Computed values

HgPd4Pm (F-43m, no. 216) by first-order quasi-harmonic phonons in HSE06 (with r2SCAN's k-mesh correction) -> vibrationally corrected HSE06 volume V at room temperature 18.54 Å3/atom, fraction of the positive expansion contribution compensated by NTE modes (mode Grüneisen parameter γi < 0) at room temperature, calculated with HSE06 0.00 %